With transition-state theory on rev-vdW-DF2//r2SCAN+rVV10, we obtain for the reaction O-AlH2(NEtMe2)* + H2O → O-AlH(OH)(NEtMe2)* + H2 (co-reactant's ligand exchange; following O-H* + AlH3(NEtMe2) → O-AlH2(NEtMe2)* + H2; the grafted Al is bonded to one O of the surface) on (101) face of α-cristobalite (SiO₂) bearing 4.9 single silanols (≡Si–OH) per square nanometre (computational cell spanning 1.63 nm^2) (remark: r2SCAN+rVV10 missed its lab check on barriers) a log10 of the pseudo-first-order rate constant (s⁻¹) for reaction of a free site with the gas at 1 Torr and 100 °C of 4.0, a log10 of the pseudo-first-order rate constant (s⁻¹) for reaction of a free site with the gas at 1 Torr and 200 °C of 3.4, a log10 of the pseudo-first-order rate constant (s⁻¹) for reaction of a free site with the gas at 1 Torr and 300 °C of 3.1, a log10 of the pseudo-first-order rate constant (s⁻¹) for reaction of a free site with the gas at 1 Torr and 400 °C of 2.8, a log10 of the first-order rate constant in s⁻¹ for barrier crossing from the adsorbed state at 100 °C of 5.9 and a log10 of the first-order rate constant in s⁻¹ for barrier crossing from the adsorbed state at 200 °C of 7.1.
Calculations on the etch step (*Ge)(*GeH)2Ge(CH3) + HCl(g) → (*Ge)(*GeH)GeCl(CH3) + *GeH2 (HCl breaking the Ge-Ge chain bond) on slab of Ge(110) whose top-layer atoms are each capped with one H (lateral cell size: 1.36 nm²) with transition-state theory on HSE06-D3(BJ)//r2SCAN+rVV10 (remark: r2SCAN+rVV10 missed its lab check on barriers; a lower path may exist) yield a log₁₀[r(1 Torr, 25 °C)/s⁻¹] for reaction from the gas phase (r per free site) of -25.8, a log₁₀[r(1 Torr, 250 °C)/s⁻¹] for reaction from the gas phase (r per free site) of -13.2, a log₁₀[r(1 Torr, 600 °C)/s⁻¹] for reaction from the gas phase (r per free site) of -6.3, a base-10 logarithm of the first-order rate constant in s⁻¹ for reaction of the adsorbed reactant at 25 °C of -19.5 and a base-10 logarithm of the first-order rate constant in s⁻¹ for reaction of the adsorbed reactant at 250 °C of -5.9.
With transition-state theory on RPBE//r2SCAN+rVV10, we obtain for the reaction OH* + MeOH → OMe* + H2O (surface group's replacement) on hydroxyl-covered β-Ga₂O₃(010) surface bearing 5.8 terminal and 5.8 bridging OH groups nm⁻² (1.37 nm² simulation cell) (remark: not checked against measurements; the barrier may be largely the molecule's release from another site) a log10 of the gas-surface reaction rate in s⁻¹ per free site at a reactant gas pressure of 1 Torr and 100 °C of -6.3, a log10 of the gas-surface reaction rate in s⁻¹ per free site at a reactant gas pressure of 1 Torr and 200 °C of -4.8, a log10 of the gas-surface reaction rate in s⁻¹ per free site at a reactant gas pressure of 1 Torr and 300 °C of -3.8 and a log10 of the gas-surface reaction rate in s⁻¹ per free site at a reactant gas pressure of 1 Torr and 400 °C of -3.0.
Calculations on the reaction GeH4(g) → GeH3* + H* (dissociative adsorption) at two top atoms that face each other across a trough (bare Si and bare Si) on otherwise H-terminated Si(110) (1.25 nm² simulation cell) with transition-state theory on HSE06-D3(BJ)//r2SCAN+rVV10 (remark: r2SCAN+rVV10 missed its lab check on barriers; a barrierless path may exist; the saddle may be that of another motion) yield a log10 of the gas-surface reaction rate in s⁻¹ per free site at a reactant gas pressure of 1 Torr and 400 °C of 3.7, a log10 of the gas-surface reaction rate in s⁻¹ per free site at a reactant gas pressure of 1 Torr and 600 °C of 3.5, a log10 of the gas-surface reaction rate in s⁻¹ per free site at a reactant gas pressure of 1 Torr and 800 °C of 3.5 and a log10 of the gas-surface reaction rate in s⁻¹ per free site at a reactant gas pressure of 1 Torr and 1000 °C of 3.4.
With transition-state theory on ωB97M-V//r2SCAN+rVV10, we obtain for the ligand transfer F* + TiCl4 → Cl* + TiFCl3, which hands Cl to the added Al atom (originally bonded to 5 F; already with 1 Cl in place of as many F) on α-AlF₃(011̄2) with one extra AlF₃ formula unit (in-plane supercell area: 1.92 nm2) (remark: r2SCAN+rVV10 missed its lab check on barriers; a higher saddle may lie on the way; a lower path may exist; the barrier may be largely the molecule's release from another site; the products lie above the transition state) a log10 of the rate of passing over the activation barrier in s⁻¹ per available site, gas reactant at 1 Torr, 350 °C of 0.8, a log10 of the first-order rate constant in s⁻¹ for reaction of the adsorbed reactant at 150 °C of -5.6, a log10 of the first-order rate constant in s⁻¹ for reaction of the adsorbed reactant at 250 °C of -1.6 and a log10 of the first-order rate constant in s⁻¹ for reaction of the adsorbed reactant at 350 °C of 1.1.
Calculations on the ligand transfer F* + SiHCl(CH3)2 → Cl* + SiHF(CH3)2, which hands Cl to a top Pb atom (originally bonded to 7 F) on β-PbF2(111) (1.35 nm² cell) with transition-state theory on r2SCAN+rVV10 (remark: this method missed its lab check on barriers) yield a log10 of the rate of passing over the activation barrier in s⁻¹ per available site, gas reactant at 1 Torr, 150 °C of -0.1, a log10 of the rate of passing over the activation barrier in s⁻¹ per available site, gas reactant at 1 Torr, 250 °C of -0.1, a log10 of the rate of passing over the activation barrier in s⁻¹ per available site, gas reactant at 1 Torr, 350 °C of 0.0, a log10 of the first-order rate constant in s⁻¹ for reaction of the adsorbed reactant at 150 °C of 6.6, a log10 of the first-order rate constant in s⁻¹ for reaction of the adsorbed reactant at 250 °C of 7.6 and a log10 of the first-order rate constant in s⁻¹ for reaction of the adsorbed reactant at 350 °C of 8.2.
With transition-state theory on rev-vdW-DF2//r2SCAN+rVV10, we obtain for the reaction O-SiH3* + H2O → O-SiH2(OH)* + H2 (co-reactant's ligand exchange; following O-H* + SiH3(NiPr2) → O-SiH3* + HNiPr2; the grafted Si is bonded to one O of the surface) on hydroxylated α-Al2O3(0001), with 15.3 bridging OH per nm² (1.37 nm² cell) (remark: r2SCAN+rVV10 missed its lab check on barriers) a log10 of the pseudo-first-order rate constant (s⁻¹) for reaction of a free site with the gas at 1 Torr and 100 °C of -11.2, a log10 of the pseudo-first-order rate constant (s⁻¹) for reaction of a free site with the gas at 1 Torr and 200 °C of -8.6, a log10 of the pseudo-first-order rate constant (s⁻¹) for reaction of a free site with the gas at 1 Torr and 300 °C of -6.9, a log10 of the pseudo-first-order rate constant (s⁻¹) for reaction of a free site with the gas at 1 Torr and 400 °C of -5.8, a log10 of the first-order rate constant in s⁻¹ for barrier crossing from the adsorbed state at 100 °C of -8.7 and a log10 of the first-order rate constant in s⁻¹ for barrier crossing from the adsorbed state at 200 °C of -4.5.
With transition-state theory on r2SCAN+rVV10, we obtain for the etch step (*Ge)(*Si)GeF2 + HF(g) → (*Ge)GeF3 + *SiH (HF breaking the Ge-Si back bond; once the site has reacted with 1 HF) on Si₀.₅Ge₀.₅(100)-(2×1):H (one H per dimer atom) (at the Ge whose 2.39 Å bond ruptures, initially bound to F at 1.75 and 1.77 Å, Si at 2.39 Å and Ge at 2.43 Å, lateral cell area 1.22 nm²) (remark: this method missed its lab check on barriers; one random arrangement of the alloy) a log₁₀[r(1 Torr, 25 °C)/s⁻¹] for reaction from the gas phase (r per free site) of -19.6, a log₁₀[r(1 Torr, 250 °C)/s⁻¹] for reaction from the gas phase (r per free site) of -9.9, a log₁₀[r(1 Torr, 600 °C)/s⁻¹] for reaction from the gas phase (r per free site) of -4.6, a base-10 logarithm of the first-order rate constant in s⁻¹ for reaction of the adsorbed reactant at 25 °C of -16.9, a base-10 logarithm of the first-order rate constant in s⁻¹ for reaction of the adsorbed reactant at 250 °C of -4.4 and a base-10 logarithm of the first-order rate constant in s⁻¹ for reaction of the adsorbed reactant at 600 °C of 2.3.